compound & case & theory & remark & result \\
\hline
OH-terminated α-cristobalite SiO$_2$(101) bearing 4.9 single Si–OH groups per square nanometer & Cl atom (in ClH3MoO3; bonded to Mo) of the adsorbed product of the step O-MoCl2(OH)2* + H2O → O-MoCl(OH)3* + HCl (earlier: MoCl5 binds at O-H and loses Cl as HCl, then H2O replaces the grafted group's Cl with OH, releasing HCl (twice)), adsorbed at an areal density of 0.61/nm² & r2SCAN+rVV10 & the product may have lower forms & bond length Cl-Mo 2.37 Å; height above the adsorbate-free surface's top heavy atom 3.1 Å \\
bare Ru(0001) slab & Cl atom (in Cl2MoO; bonded to Mo, and to Ru of the surface) of the adsorbed product of the step MoO2Cl2 → MoOCl2* + O*, adsorbed at an areal density of 0.99/nm² & r2SCAN+rVV10 & the product may have lower forms & bond length Cl-Mo 2.39 Å; bond length Cl-Ru (to the surface) 2.42 Å; height above the adsorbate-free surface's top heavy atom 2.5 Å \\
bare (010) surface of NiSi (space group Pnma, b < a and b < c) & Cl atom (in Cl4Mo; bonded to Mo, and to Si of the surface; one of 2 alike) of reacted MoCl5 (split into Cl4Mo (on Ni and Si) and Cl (on Si)), adsorbed at an areal density of 0.89/nm² & r2SCAN+rVV10 & the thin slab distorts; the surface is metastable, as it has a lower form; other products may be lower & bond length Cl-Mo 2.54 Å; bond length Cl-Si (to the surface) 2.28 Å; height above the adsorbate-free surface's top heavy atom 2.1 Å \\